DFT results

gas-phase reaction Ru(EtCp)(dmpd) + NH3 → Ru(EtCp)(NH2) + Hdmpd, dmpd: 2,4-dimethylpentadienyl / r²SCAN-D4//PBE0-D3(BJ) (remark: not checked against measurements; the saddle lies below the separated products; the barrier from the reactants' complex may be much higher) / Δ‡H (one step, 298 K, from separated reactants): 70.3 kJ/mol
gas-phase reaction Si(CH3)3(N(CH3)2) + SiF(OSiH3)3 → SiF(CH3)3 + Si(OSiH3)3(N(CH3)2), second reactant: a molecular model of a fluoride; surface modeled: silica / PBE0-D3(BJ)//ωB97X-D3(BJ) (remark: not checked against measurements) / 298 K activation enthalpy for the singlet channel measured from the separated-reactant asymptote: 75.6 kJ/mol
gas-phase reaction Sb(NEt2)3 + H2O → Sb(NEt2)2(OH) + HNEt2 / PBE0-D3(BJ) (remark: not checked against measurements; the barrier from the reactants' complex may be much higher) / Δ‡H (one step, 298 K, from separated reactants): 12.3 kJ/mol / Eyring activation entropy of one step at 298 K and 1 bar, with separated reactants as reference: -169 J/(mol K)
gas-phase reaction AlMe2(NHEt) → AlHMe2 + HN=CHMe / r²SCAN-D4//PBE0-D3(BJ) (remark: not checked against measurements; the saddle lies below the separated products) / single-step barrier height in enthalpy at 298 K: 127.6 kJ/mol
gas-phase protolysis Rh(cod)Cp + HI → Rh(cod)I + CpH, cod: 1,5-cyclooctadiene / ωB97M-V//ωB97X-D3(BJ) (remark: this method missed its lab check on activation energies; the saddle lies below the separated products) / 298 K activation enthalpy for the singlet channel measured from the separated-reactant asymptote: 53.2 kJ/mol
the gas-phase reaction HfCp2Cl2 + B(OH)(OSiH3)2 → Hf(OB(OSiH3)2)Cp2Cl + HCl, second reactant: a molecular model of boron's hydroxyl; surface modeled: silica / PW6B95-D3(BJ)//ωB97X-D3(BJ) (remark: not checked against measurements; the saddle lies below the separated products) / 298 K activation enthalpy for the singlet channel measured from the separated-reactant asymptote: 18.8 kJ/mol
gas-phase reaction PH2(tBu) → PH3 + Me2C=CH2 / r²SCAN-D4//PBE0-D3(BJ) (remark: not checked against measurements) / single-step barrier height in enthalpy at 298 K: 243.2 kJ/mol
the gas-phase protolysis MoF5 + HI → MoF4I + HF / PW6B95-D3(BJ)//ωB97X-D3(BJ) (remark: the same calculation in ωB97M-V missed its lab check on activation energies) / activation enthalpy at 298 K relative to the separated reactants on the doublet surface: 11.1 kJ/mol
gas-phase reaction MoOF4 + cyclo[NHSiH2NHSiH2] → MoO(NHSiH2NHSiH2F)F3, second reactant: a molecular model of a silazane ring of two Si; surface modeled: silicon nitride / CCSD(T)//ωB97X-D3(BJ) (remark: not checked against measurements; a structure keeps a stray imaginary mode; its basis overbinds saddles with such heavy atoms, so the barrier is probably too low) / 298 K activation enthalpy for the singlet channel measured from the separated-reactant asymptote: -50.3 kJ/mol
gas-phase reaction SiH(NMe2)3 + HF → SiHF(NMe2)2 + HNMe2 / CCSD(T)//PBE0-D3(BJ) (remark: not checked against measurements; the barrier from the reactants' complex may be much higher) / Δ‡H (one step, 298 K, from separated reactants): 9.6 kJ/mol
bimolecular gas-phase exchange RhCl(PF₃)₂ + Zn(C₂H₅)₂ → Rh(C₂H₅)(PF₃)₂ + Zn(C₂H₅)Cl / PW6B95-D3(BJ)//ωB97X-D3(BJ) (remark: not checked against measurements) / 298 K activation enthalpy for the singlet channel measured from the separated-reactant asymptote: -71.0 kJ/mol
gas-phase reaction Hf(NHiPr)(NMe2)3 → Hf(NH2)(NMe2)3 + propene / ωB97M(2)//PBE0-D3(BJ) (remark: not checked against measurements) / single-step barrier height in enthalpy at 298 K: 289.3 kJ/mol